Within LDA, TaVO4 [No. 65] is found to have a N(E_F) of 0.578 states/eV per atom, a spin polarization around the Fermi energy of 88.46 % and a largest on-site spin moment of 1.397 Bohr magnetons.
ordered Zr0.5Ti0.5Se2 [No. 11] was studied in r2SCAN (remark: doubtful: it includes the strain energy of another functional's geometry), where its E_f equals -1.30 eV/atom.
Within MACE-MPA-0 (machine-learned potential), InGaAl2O6 [No. 146] is found to have a lowest zone-center optical phonon frequency (negative if imaginary) of 153.1 1/cm.
Within SevenNet-l3i5 (machine-learned potential), TiBiFe2O6 [No. 146] ((0001) in-plane biaxial strain of +3%) is found to have an energy difference ΔE with respect to the unstrained lattice of 16.94 meV atom⁻¹ and an avg. in-plane stress (+ = tension) of 7.446 GPa.
Bi2RuFeO6 [No. 12] was studied in SCAN, where its magnetic moment per atom equals 0.60 μB/atom.
Within PBEsol, ordered PbS0.5Se0.5 [No. 129] (remark: doubtful: it includes the strain energy of another functional's geometry) is found to have an E_f of -0.53 eV/atom.
Measurements on ZrZn2 (Fd-3m) find a Debye temperature of 327 K (cubic Laves phase, MgCu2 type, polycrystal, calorimetric, at 0 K, zero field). cubic Laves phase ZrZn2 was studied in PET-OMat-S (machine-learned potential), where its aggregate compressional wave velocity V_P equals 4.906 km s⁻¹, its polycrystalline shear wave velocity equals 2.765 km s⁻¹ and its elastic Debye temperature θ_D equals 356.5 K.
ordered Sc0.75In0.25N [No. 12] ((001) in-plane biaxial strain of +1.5%) was studied in PET-OMat-S (machine-learned potential), where its atomic volume equals 12.1 Å³/atom.
InGa2AlO6 [No. 8] (+2% [001] uniaxial strain) was studied in r2SCAN, where its theoretical VBM–CBM gap equals 2.53 eV.
Within r2SCAN, Zr2Rh4AlPb [No. 166] is found to have an atomic volume of 16.8 Å³/atom.
manganese metastannate (MnSnO3) [No. 161] was studied in MACE-MPA-0 (machine-learned potential) (remark: not the ground state), where its elastic stiffness c44 equals 66.56 GPa, its VRH Poisson's ratio equals 0.326, its aggregate compressional wave velocity V_P equals 6.606 km s⁻¹, its polycrystalline shear wave velocity equals 3.356 km s⁻¹ and its elastic Debye temperature θ_D equals 483.6 K.
Si3P4 [P63/m] was studied in PBE, where its E_f equals 0.08 eV/atom.
Within PBE+D3(BJ), MgSn5O6 [No. 8] (remark: doubtful) is found to have a mean electronic dielectric constant ε_∞ of 7.461 and an isotropically averaged refractive index n(λ → ∞) of 2.732.
As measured, Ga0.75Al0.25N (alloy, amorphous) has an optical gap of 4.1 eV (film, from transmission cutoff near 300 nm, UV-visible transmission). ordered Ga0.75Al0.25N [No. 156] (-0.75% [0001] uniaxial strain) was studied in HSE06@PBE, where its theoretical VBM–CBM gap equals 3.48 eV.
Within LDA, TiMoC2 [No. 123] is found to have a mean density of states in a window of roughly ±0.2 eV centred on E_F of 0.406 states/eV per atom and a mean Fermi velocity ⟨v_F⟩ of 6.282 10⁵ m/s.
Within optB88-vdW, a two-dimensional (2D) nanosheet of CoCrS2Br2 is found to have a mean density of states in a window of roughly ±0.2 eV centred on E_F of 0.239 states/eV per atom, a spin polarization around the Fermi energy of 28.25 % and a largest on-site spin moment of 2.947 Bohr magnetons.
Within PBE, InGa5AsSb5 [No. 8] is found to have an E_f of -0.16 eV/atom.
BaFe2P2O8 [No. 2] (+1.6% [010] uniaxial strain) was studied in LDA+U, where its magnetic moment per atom equals 0.62 μB/atom.
Within PBE+D3(BJ), InGa3Se3S [P3m1] is found to have a cell parameter a of 3.787 Å, a cell length c of 15.97 Å, a density ρ of 4.962 g/cm^3, a mean nearest-neighbour (NN) spacing of 2.490 Å, a shortest S nearest-neighbour distance of 2.404 Å and a maximum distance from S to its first-shell neighbors of 2.404 Å.
Hf2ZrTaO8 [No. 38] (-3% [010] uniaxial strain) was studied in PET-OMat-S (machine-learned potential), where its energy difference ΔE with respect to the unstrained lattice equals 7.025 meV atom⁻¹ and its σ_uniaxial (tensile > 0) equals -6.798 GPa.
In experiments on Mg0.5Zn0.5O (alloy), the band gap is 4.5 eV (film, metastable solid solution). ordered Mg0.5Zn0.5O [No. 156] (P3m1-ordered, unlike-pair fraction 50%) was studied in PBE, where its theoretical VBM–CBM gap equals 1.72 eV.
Within PBEsol+D3(BJ), potassium hexabromoselenate(IV) (K2SeBr6) [No. 225] (+2% axial strain along [110] at fixed cross-section) is found to have a theoretical VBM–CBM gap of 1.19 eV.
ordered HgS0.5Se0.5 [No. 8] was studied in PBEsol, where its atomic volume equals 27.3 Å³/atom.
Within HSE06@PBE, La2O2Se [P-3m1] (-1% uniaxial strain along [0001]) is found to have a theoretical direct band gap of 4.061 eV.